DFT results

Q: What does harmonic transition-state theory on r2SCAN+rVV10//rev-vdW-DF2 give for the reaction Ru(CH3C(O)CC(CH3)O)(acac)* → Ru(acac)* + CH3C(O)CC(CH3)O* on Al-terminated RuAl(100) (acac: acetylacetonate) (remark: the same calculation in rev-vdW-DF2 missed its lab check on barriers)?
A: The lg(k$_{fwd}$/s⁻¹) at 200 °C is -0.9, the lg(k$_{fwd}$/s⁻¹) at 300 °C is 1.7, the lg(k$_{fwd}$/s⁻¹) at 400 °C is 3.5 and the log10 of the site-normalized backward rate constant in s⁻¹ at unit coverages, 300 °C is 6.7.